La3V2N6 in I4/mmm, No. 139 / DFT-r2SCAN / ρ_ph(300 K) along the best-conducting direction (r2SCAN, SOC-corrected where applicable) 50.50 uOhm cm
LiAgGa in P63/mmc / DFT-r2SCAN / ρ_ph(300 K) along the best-conducting direction (r2SCAN, SOC-corrected where applicable) 11.54 uOhm cm
Ca3Mg4In4 in Immm, No. 71 / DFT-r2SCAN / ρ_ph(300 K) along the best-conducting direction (r2SCAN, SOC-corrected where applicable) 25.64 uOhm cm
YPd4As2 in P42/mnm / DFT-r2SCAN / ρ_ph(300 K) along the best-conducting direction (r2SCAN, SOC-corrected where applicable) 31.21 uOhm cm
Y2Cu2In in P4/mbm, No. 127 / DFT-r2SCAN / ρ_ph(300 K) along the best-conducting direction (r2SCAN, SOC-corrected where applicable) 29.52 uOhm cm
InZr3N2 in P63/mmc, No. 194 / DFT-r2SCAN / ρ_ph(300 K) along the best-conducting direction (r2SCAN, SOC-corrected where applicable) 87.97 uOhm cm
Sc5Se5S2 in C2/m, No. 12 / DFT-r2SCAN / ρ_ph(300 K) along the best-conducting direction (r2SCAN, SOC-corrected where applicable) 48.73 uOhm cm
Rh7B3 in P63mc, No. 186 / DFT-r2SCAN / ρ_ph(300 K) along the best-conducting direction (r2SCAN, SOC-corrected where applicable) 104.70 uOhm cm
CaZn10Al2 in Fmmm / DFT-r2SCAN / ρ_ph(300 K) along the best-conducting direction (r2SCAN, SOC-corrected where applicable) 12.67 uOhm cm
Sc2InS in P63/mmc, No. 194, spin-orbit: if heavy / DFT-r2SCAN / ρ_ph(300 K) along the best-conducting direction (r2SCAN, SOC-corrected where applicable) 29.97 uOhm cm / ratio of worst-direction to best-direction resistivity in r2SCAN, after any SOC correction 2.17 / electron-phonon resistivity at 77 K in the Ziman approximation 6.25 uOhm cm / phonon-limited TCR at 300 K (r2SCAN, including any SOC correction) 0.363 % per K / r2SCAN Drude scattering time τ of electrons at 300 K, including any SOC correction 11.4 fs / Drude plasma frequency from r2SCAN, SOC-corrected where applicable 3.42 eV
L12 Cu3Al / DFT-r2SCAN / ρ_ph(300 K) along the best-conducting direction (r2SCAN, SOC-corrected where applicable) 3.99 uOhm cm
hexagonal close-packed ruthenium / DFT-r2SCAN / ρ_ph(300 K) along the best-conducting direction (r2SCAN, SOC-corrected where applicable) 5.43 uOhm cm
Ti2C in Fd-3m / DFT-r2SCAN / ρ_ph(300 K) along the best-conducting direction (r2SCAN, SOC-corrected where applicable) 27.23 uOhm cm
ScCdIn2 in P4/mmm / DFT-r2SCAN / ρ_ph(300 K) along the best-conducting direction (r2SCAN, SOC-corrected where applicable) 9.29 uOhm cm
Rh7Pd in Fm-3m / DFT-r2SCAN / ρ_ph(300 K) along the best-conducting direction (r2SCAN, SOC-corrected where applicable) 8.69 uOhm cm
scandium monocarbide in Pnma, No. 62 / DFT-r2SCAN / ρ_ph(300 K) along the best-conducting direction (r2SCAN, SOC-corrected where applicable) 84.10 uOhm cm
ZrVP in Pnma, No. 62 / DFT-r2SCAN / ρ_ph(300 K) along the best-conducting direction (r2SCAN, SOC-corrected where applicable) 39.94 uOhm cm
LaYMg4 in F-43m, No. 216 / DFT-r2SCAN / ρ_ph(300 K) along the best-conducting direction (r2SCAN, SOC-corrected where applicable) 67.37 uOhm cm